{"compound": "HfGeSi₂O₈", "space_group": "C2", "system": "neutral Si monovacancy (site 1 of 2), 24-atom supercell", "method": "GGA-PBE", "total spin magnetic moment of the cell [Bohr magnetons]": 4, "largest local spin magnetic moment μ_spin [Bohr magnetons]": 0.420}
{"compound": "CdTe", "system": "neutral Cd antisite on the Te site, 32-atom supercell", "method": "HSE06 hybrid DFT", "remark": "doubtful", "total spin magnetic moment of the cell [Bohr magnetons]": 2}
{"compound": "In8Te3Se3S2", "space_group": "P3m1", "system": "Si substituting for In (site 4 of 8), 12.5% Si", "method": "PBE+D3", "remark": "doubtful", "total spin magnetic moment of the cell [Bohr magnetons]": 0.185, "largest local spin magnetic moment μ_spin [Bohr magnetons]": 0.044}
{"compound": "Si₂CO₆", "space_group": "C2", "system": "substitutional N on the O site (site 1 of 3), 16.7% N-doped", "method": "GGA-PBEsol", "total spin magnetic moment of the cell [Bohr magnetons]": 1, "largest local spin magnetic moment μ_spin [Bohr magnetons]": 0.387}